Calculated properties

Within PBE, the (110) surface of Heusler TiCo2Sn in Fm-3m (t_film = 6.4 Å) is found to have a net magnetic moment μ of 0.0 Bohr magnetons per atom.